crystal, system, theory, energy of the quintet relative to the broken-symmetry singlet [kJ/mol]
gaseous Ni(iPr-dad)2, "iPr-dad: 1,4-diisopropyl-1,4-diazabutadiene", r2SCAN-D4//PBE0-D3(BJ), 66.8